First-principles data

We ran r2SCAN+U+rVV10 on C2H6CoO6 (P21/c) and found that its formation energy per atom is -1.07 eV per atom.
We ran r2SCAN+rVV10 on cubic perovskite RbPbCl3 (Pm-3m) and found that its modulus of rigidity (G) is 9.9 GPa, its Young's modulus is 26.3 GPa, its Poisson's ratio is 0.33, its mass density is 3.75 g cm⁻³, its bulk modulus B is 26.0 GPa and its universal anisotropic index is 5.8.
We ran r2SCAN+U on RbMnVO₄ (P6₃, hexagonal) and found that its mean net atomic charge of Rb from Bader analysis is 0.89 e, its mean net atomic charge of Mn from Bader analysis is 1.54 e, its mean net atomic charge of V from Bader analysis is 2.26 e and its mean net atomic charge of O from Bader analysis is -1.17 e.
We ran r2SCAN+rVV10 on C16H15CdClN2O2S (P-1) and found that its electric field gradient (EFG) V_zz at chlorine nuclei is -6.37 ×10²¹ V/m², its electric field gradient asymmetry η at the chlorine nucleus is 0.81, its Cl NQCC (absolute value) is 12.6 MHz and its highest ν_NQR(Cl) is 6.94 MHz.